Simulation summary

At the rev-vdW-DF2//r2SCAN+rVV10 level, the reaction O-H* + Y(MeCp)3 → O-Y(MeCp)2* + MeCpH (Y(MeCp)3 = tris(methylcyclopentadienyl)yttrium) at a full inhibitor layer of (dimethylamino)trimethylsilane (bound by SiMe3(NMe2) + H* → SiC3H9* + C2H7N; 2.5 per nm²) on a-HfO2 with a surface OH coverage of 6.7 per nm² (1.19 nm² supercell) (remark: not checked against measurements; a surface atom is drawn up, over an unknown barrier; one patch of a glass that a learned potential made) shows a ΔE_rxn (separated reactants → adsorbed products) of 1.13 eV and a reaction energy to the fully separated products, referenced to the separated reactants of 1.80 eV.
At the r2SCAN+rVV10 level, the reaction RuCpEt(CO)2 → Ru(C5H5)(CO)2* + Et* (RuCpEt(CO)2 = dicarbonyl(cyclopentadienyl)(ethyl)ruthenium) at a full inhibitor layer of acetylacetone (enol) (bound by Hacac → C5H7O2* + ½ H2; 3.4 per nm²), less one molecule per cell, on bare TiN(100) (1.78 nm² cell) (remark: not checked against measurements) shows a ΔE_rxn (separated reactants → adsorbed products) of -1.11 eV.
According to optB88-vdW//r2SCAN+rVV10, the reaction [C6H6N]* + SiH2(NEt2)2 → NEt2* + [C6H6N]SiH2(NEt2) (SiH2(NEt2)2 = bis(diethylamino)silane) at a full inhibitor layer of aniline (bound by aniline → C6H6N* + ½ H2; 5.4 per nm²) on bare Cu(111) (1.48 nm² cell) (remark: not checked against measurements; a surface atom is drawn up, over an unknown barrier) has a ΔE_rxn (separated reactants → adsorbed products) of 1.20 eV.
At the HSE06-D3(BJ)//r2SCAN+rVV10 level, the reaction [C6H5O3P]H* + Ru(EtCp)2 → [C6H5O3P]Ru(EtCp)* + EtCpH (Ru(EtCp)2 = bis(ethylcyclopentadienyl)ruthenium) at a full inhibitor layer of phenylphosphonic acid (bound by PhPO3H2 + OH* → PC6H6O3* + H2O; 3.4 per nm²) on a-SiO2 with a surface OH coverage of 4.1 per nm² (1.45 nm² supercell) (remark: not checked against measurements; one patch of a glass that a learned potential made; the slab has a lower form) shows a ΔE_rxn (separated reactants → adsorbed products) of 0.68 eV and a reaction energy to the fully separated products, referenced to the separated reactants of 1.33 eV.